* Ta3B2 (P4/mbm), +0.5% uniaxial strain along [100]: GGA-PBEsol volume 12.4 Å^3/atom
* tetragonal BiAu<sub>2</sub>Sr<sub>2</sub> (P4/mbm): GGA-PBEsol (remark: without LO-TO splitting) top zone-centre optical mode 142 cm-1
* orthorhombic Al<sub>4</sub>Ni<sub>2</sub>IrCu (Pmm2): GGA-PBEsol density of electronic states g(E) within roughly 0.2 eV on either side of the Fermi level 0.288 states/eV per atom
* orthorhombic Rb<sub>3</sub>CsP<sub>2</sub>Br<sub>10</sub> (Pmm2), at 1 GPa: GGA-PBEsol m<sub>h</sub>* (harmonic average over directions) 1.465 m_e
* hexagonal close-packed Al, +1.6% uniaxial strain along [0001], other dimensions held: GGA-PBEsol (remark: doubtful: the k-mesh, or the interpolation on it, may be too coarse) energy difference ΔE with respect to the unstrained lattice 2.445 meV/atom, uniaxial stress σ (positive in tension) 2.667 GPa
* orthorhombic CoY<sub>4</sub>Te<sub>3</sub> (Cmmm): GGA-PBEsol ΔH<sub>f</sub> -1.03 eV per atom
* TaCrIr6 (P4/mmm): GGA-PBEsol elastic modulus C<sub>44</sub> 276.3 GPa, Poisson's ratio (Voigt–Reuss–Hill average) 0.234, longitudinal sound speed in the polycrystalline material 5.642 km s⁻¹, transverse sound velocity v<sub>t</sub> of the polycrystalline aggregate 3.325 km s⁻¹, Θ<sub>D</sub> (elastic) 454.1 K
* tetragonal ZrSi<sub>5</sub>C<sub>6</sub> (P-4m2): MN12-SX computed energy gap 1.55 eV
* cubic LiNiAs (F-43m): r²SCAN (remark: without LO-TO splitting) top zone-centre optical mode 397 cm-1
* tetragonal SnInAgTe<sub>4</sub> (I-4): r²SCAN volume 35.2 Å^3/atom
* cubic BaKAs (F-43m): DFT-LDA (remark: doubtful) m<sub>h</sub>* (harmonic average over directions) 1.065 m_e
* Mg2Cd2HgTe5 (Cm): TPSS computed E<sub>g</sub>^dir 1.140 eV
* PbSnMg2Se4 (R3m): SG4 (remark: doubtful: it includes the strain energy of another functional's geometry) ΔH<sub>f</sub> -0.81 eV per atom
* CrV2CN2 (Fmmm): HSE total magnetic moment per atom 0.16 Bohr magnetons per atom
* orthorhombic Al<sub>3</sub>Ni<sub>3</sub>RuTi (Amm2): HSE computed energy gap 0.00 eV
* Hf4WMn5 (P4/mmm): r²SCAN (remark: doubtful: the cells may be in different spin or electronic states, so their differences needn't come from the stated change) arithmetic mean of the Voigt and Reuss shear moduli 79.28 GPa, E<sub>VRH</sub> 201.8 GPa, elastic modulus C<sub>11</sub> 341.4 GPa, elastic modulus C<sub>12</sub> 76.44 GPa, elastic modulus C<sub>13</sub> 86.39 GPa, elastic modulus C<sub>33</sub> 192.8 GPa
* monoclinic Sn<sub>2</sub>NiP<sub>3</sub> (Cm): r²SCAN mean Sn-site bond distance (CN = 4) 2.567 Å
* hexagonal PbHf<sub>4</sub>C<sub>2</sub>As (P-6m2): r²SCAN theoretical density 12.60 g/cc, average nearest-neighbour interatomic distance 2.454 Å, lattice parameter a 3.396 Å, lattice constant c 13.46 Å, mean Pb-site bond distance (CN = 12) 3.265 Å
* orthorhombic PbO<sub>2</sub> (Pnma), +0.75% biaxial strain in the (010) plane: AM05 (remark: doubtful: the average over energy may be far from the value at the Fermi level itself, and can even change the other way) density of electronic states g(E) within roughly 0.4 eV on either side of the Fermi level 0.565 states/eV per atom
* tetragonal Al<sub>2</sub>ZnTa (I4/mmm): GGA-PBEsol volume 15.5 Å^3/atom
* rutile VO2 (P42/mnm), +3% uniaxial strain along [110]: BEEF-vdW total magnetic moment per atom 0.33 Bohr magnetons per atom
* tetragonal Pd<sub>12</sub>MnHf<sub>3</sub> (P4/mmm), +4.5% shear strain between [001] and [110]: HSE computed energy gap 0.00 eV
* gamma-ZrH (P42/mmc): DFT-LDA (remark: without LO-TO splitting) top zone-centre optical mode 1374 cm-1
* rhombohedral PbRhSrBa (R3m): GGA-PBEsol ΔH<sub>f</sub> -0.29 eV per atom